Ni₂Ti (space group No. 227) by DFT (r2SCAN) => theoretical band-gap energy 0.00 eV
TiMnF₆ (space group No. 2) by PBEsol+DMFT => theoretical band-gap energy 4.32 eV
Ba2LaTaO6 (space group C2/m), +1% uniaxial strain along [100] by MN12-SX => theoretical band-gap energy 5.20 eV
CoAg2Cu2Al5 (space group Cm) by hybrid DFT (HSE06) => theoretical band-gap energy 0.00 eV
GaZr₄Si (space group No. 97), at p = 6 GPa by hybrid DFT (HSE06) => theoretical band-gap energy 0.00 eV
AlB2-type NbB2 (space group P6/mmm), +6.75% shear strain between [1-100] and [11-20] by DFT-LDA => theoretical band-gap energy 0.00 eV [lab value: unstrained NbB2 (AlB2 type, P6/mmm): band gap = 0 eV (a metal, no gap)]
PtHf₂Se₆ (space group No. 148) by HSE06+D3 => theoretical band-gap energy 1.35 eV
Ge₃SeTe₂ (space group No. 59), uniaxially strained by +2.4% along [100] by DFT (PBEsol) => theoretical band-gap energy 0.00 eV
C₆Al₂Cl₁₀N₂S₄ (space group No. 2), at p = 1.5 GPa by HSE06+D3 => theoretical band-gap energy 1.52 eV
Mo₂As₃ (space group No. 12), -1.6% (001) biaxial strain by DFT (PBEsol) => theoretical band-gap energy 0.00 eV
LaLi₃As₂ (space group No. 164) by hybrid DFT (HSE06) => theoretical band-gap energy 0.85 eV
Ga4NP2As (space group P3m1), P3m1 order with 10% unlike pairs by hybrid DFT (HSE06) => theoretical band-gap energy 0.00 eV
Ga3AlSe3S (space group P3m1) by rSCAN => theoretical band-gap energy 1.51 eV
PdO2F2 (space group P-1), +2.4% biaxial strain in the (100) plane, other dimensions held by DFT-LDA => theoretical band-gap energy 0.89 eV
AlZn2SbO6 (space group R3) by hybrid DFT (HSE06) => theoretical band-gap energy 3.91 eV
ordered CoGa₀.₈Al₀.₂ (space group No. 123), +1.5% strain along the [110] axis, no transverse cell relaxation by hybrid DFT (HSE06) => theoretical band-gap energy 0.00 eV